DFT-r2SCAN gives aluminum incorporated on the zirconium sublattice paired with magnesium incorporated on the hafnium sublattice in HZO (space group Pc) (alloy with ordered site occupancy) (remark: Al_Zr–Mg_Hf can rearrange into a lower defect) a binding energy (positive if they attract) (Al_Zr(-1) + Mg_Hf(-2) → Al_Zr–Mg_Hf(-3)) of -0.09 eV.
r2SCAN+U predicts that a random alloy of CaCu3Mn2Ti2O12 (space group Im-3) has an energy of formation of -2.2 eV/atom.
r2SCAN with HSE06 band edges predicts that a magnesium-site vacancy in CaGeMg3N4 (space group Cm) (Wyckoff position 2a (0.79, 0, 0.15)) has a unpaired electrons (charge -1) of 1 and a unpaired electrons (charge -2) of 0.00.
r2SCAN with HSE06 band edges gives Si on Al's site in AlN (space group Fm-3m) (in the growth that favours it most) a formation energy with Fermi level at valence band top (charge +1) of -1.02 eV and a formation energy with Fermi level at valence band top (charge -1) of 9.70 eV.